Computed values

crystal; space group; case; theory; conduction-band effective mass [m0]
CdBr2 (cadmium bromide); #166; 2D sheet, 2-layer stack; HSE06+D3; 0.32